Calculated properties

Compound, Space group, System, Method, WF [eV]
monoclinic WPt₂Ni₂, "C2/m, No. 12", "(110) surface plane, film 9.5 angstroms in thickness", optB88-vdW, 5.00
tetragonal Cu₄As, "I4/m, No. 87", "(110) surface plane, film 12.3 angstroms in thickness", GGA-PBEsol, 4.21